Computed values

TiWAl₆ in C2/m | SCAN | DOS near E_F (about ±0.4 eV): 0.251 states/eV per atom
Fe in Fm-3m | vdW-DF-cx (remark: doubtful) | DOS near E_F (about ±0.4 eV): 1.625 states/eV per atom
TaMoS₂Se₂ in P6̄m2, neutral Ta vacancy defect, 24-atom cell | PBE+D3(BJ) | DOS near E_F (about ±0.4 eV): 0.396 states/eV per atom
In2NSb in P-4m2 | DFT (r2SCAN) | DOS near E_F (about ±0.4 eV): 0.420 states/eV per atom
GeSi₂C₂Sn in P3m1, substitutional Sb impurity at the Ge site, 1 in 9 | rVV10 | DOS near E_F (about ±0.4 eV): 0.144 states/eV per atom
FePdPb4 in I422 | DFT-PBEsol | DOS near E_F (about ±0.4 eV): 0.756 states/eV per atom | spin polarisation near the Fermi level: -39.98 % | maximum spin magnetic moment on a single atom: 2.613 Bohr magnetons
Co2B in I4/mcm, Cl substituting for B, 1 in 8 | DFT (r2SCAN) | DOS near E_F (about ±0.4 eV): 0.770 states/eV per atom | spin polarisation near the Fermi level: -56.18 % | net spin magnetic moment per cell: 19.81 Bohr magnetons | maximum spin magnetic moment on a single atom: 1.343 Bohr magnetons
SnGeSi in P3m1, neutral Ge vacancy defect (next to 4 Si), 24-atom cell | optB88-vdW | DOS near E_F (about ±0.4 eV): 0.210 states/eV per atom
TiPt₃SSe₇ in Pm | DFT-PBE (remark: doubtful) | DOS near E_F (about ±0.4 eV): 0.224 states/eV per atom
Pt₃CoSi₄ in Cm | DFT (r2SCAN) | DOS near E_F (about ±0.4 eV): 0.245 states/eV per atom
Ti3Al5 in Pmmm, neutral Al vacancy (site 3 of 4), 32-atom cell | DFT-PBEsol | DOS near E_F (about ±0.4 eV): 0.656 states/eV per atom
Ta₂WMoS₈ in Pmm2, neutral S vacancy defect (site 2 of 4), 24-atom cell | PBE+D3(BJ) | DOS near E_F (about ±0.4 eV): 0.250 states/eV per atom